[DFT-PBEsol] BaSrTi2O6 (space group R3m), neutral Ti vacancy (site 1 of 2), 30-atom cell, from the pure elements: defect formation enthalpy ΔH_f = 15.06 eV
[DFT-r2SCAN] MgCu2-type Al2Sr (space group Fd-3m), neutral Sr_Al defect, 48-atom supercell, Sr-rich conditions (remark: doubtful): defect formation enthalpy ΔH_f = 1.07 eV
[DFT-PBEsol] SiC (space group Imm2), neutral V_Si defect, (110) biaxial strain ε = -3%, 32-atom cell, C-rich limit: defect formation enthalpy ΔH_f = 7.56 eV
[PBEsol+D3(BJ)] GaAl2Sb3 (space group P3m1), neutral Al vacancy (site 1 of 2), 24-atom cell, from the pure elements (remark: doubtful: it includes the strain energy of another functional's geometry): defect formation enthalpy ΔH_f = 2.60 eV